[scalar-relativistic LDA] an isolated pair of neutral In and Te atoms, lowest electronic state found, relative to the separate atoms (remark: not checked against measurements): interaction energy (0.35 Å apart) = 9355.0 eV, interaction energy (0.4 Å apart) = 6518.9 eV, interaction energy (0.45 Å apart) = 4734.6 eV, interaction energy (0.5 Å apart) = 3514.5 eV, interaction energy (0.6 Å apart) = 1990.3 eV, interaction energy (0.7 Å apart) = 1158.0 eV
[LAK on r2SCAN geometries] melt-quenched amorphous InGaZnO4 (quench rate 3 K/ps), Ga atom (neighbours O at 1.84, 1.85, 1.89 and 2.03 Å; nearest metal Ga at 2.73 Å; 1.61 Å from the defect) at an O vacancy (charge +1; the missing O was bonded to 1 In, 1 Ga and 1 Zn; nearest metals Ga at 1.6 Å, Zn at 1.8 Å, In at 2.0 Å, Zn at 3.4 Å and In at 3.4 Å) (remark: not checked against measurements; a learned potential made the glass; the isotropic part lacks core polarization; this form is never the stable one in HSE06): isotropic ⁶⁹Ga hyperfine coupling = 618 MHz, principal ⁶⁹Ga hyperfine value (smallest in size) = 592 MHz, principal ⁶⁹Ga hyperfine value (middle in size) = 595 MHz, principal ⁶⁹Ga hyperfine value (largest in size) = 667 MHz
[r2SCAN+rVV10//rev-vdW-DF2] the reaction SiI4* → SiI3* + I* on Si-terminated tetragonal MoSi2(112) (remark: the same calculation in rev-vdW-DF2 missed its lab check; the saddle is mainly another motion than the bond's breaking): energy of the transition state relative to the gas-phase reactant = -1.21 eV
[PBE0-D3(BJ)//ωB97X-D3(BJ)] gas-phase dissociative electron attachment e⁻ + Te(NMe2)2 → Te(NMe2) + NMe2⁻ (remark: not checked against measurements): thermochemical threshold energy at 0 K = 1.24 eV